With HSE06, we obtain for Pt3PdCo4 (P4mm) (non-spin-polarized) a density of states within about 0.2 eV of the Fermi level of 0.744 states/eV per atom. With r2SCAN, we obtain for Ti2Sn (P63/mmc) a density of states within about 0.2 eV of the Fermi level of 0.472 states/eV per atom, a shear modulus (Hill average) of 67.11 GPa, a Young's modulus (Hill average) of 170.3 GPa, an elastic constant C11 of 225.6 GPa, an elastic constant C12 of 105.1 GPa and an elastic constant C13 of 45.47 GPa. With LDA, we obtain for ZnSbP (R3m) (constrained to the HgSbP lattice) a density of states within about 0.2 eV of the Fermi level of 0.378 states/eV per atom and a mean Fermi velocity of 6.704 10⁵ m/s. With N12, we obtain for Ti4Pd2Si3Ge (Amm2) a density of states within about 0.2 eV of the Fermi level of 0.563 states/eV per atom. With WC, we obtain for TiNb4 (I4/m) a density of states within about 0.2 eV of the Fermi level of 1.603 states/eV per atom. With WC, we obtain for PuGa2 (P6/mmm) ((11-20)-plane biaxial strain: +2.25%) a density of states within about 0.2 eV of the Fermi level of 1.925 states/eV per atom, a mean Fermi velocity of 1.462 10⁵ m/s, a spin polarisation near the Fermi level of 69.25 % and a largest spin moment on one atom of 5.000 μB. With HSE06, we obtain for Nb2Pd4InGa (Pmmm) (+4.5% shear strain between [001] and [100]) a density of states within about 0.2 eV of the Fermi level of 0.507 states/eV per atom, an energy relative to the unstrained cell of 9.433 meV/atom and a shear stress of 4.176 GPa. Calculations on Ti2Cr3 (I4/mmm) with PBEsol yield a density of states within about 0.2 eV of the Fermi level of 1.469 states/eV per atom. With HSE12s, we obtain for Sr2Pd4As3Sb (P-4m2) a density of states within about 0.2 eV of the Fermi level of 0.414 states/eV per atom. Calculations on CeRh3B (Pm-3m) with r2SCAN (remark: doubtful: the average over energy may be far from the value at the Fermi level itself, and can even change the other way) yield a density of states within about 0.2 eV of the Fermi level of 2.672 states/eV per atom. With LDA, we obtain for Co3PdGe4 (C2/m) a density of states within about 0.2 eV of the Fermi level of 0.652 states/eV per atom. Calculations on CrFe2Ni5 (I4/mmm) (-3% biaxial strain in the (001) plane, other dimensions held) with optB86b-vdW (remark: doubtful) yield a density of states within about 0.2 eV of the Fermi level of 0.968 states/eV per atom, a spin polarisation near the Fermi level of -60.21 % and a largest spin moment on one atom of 2.301 μB.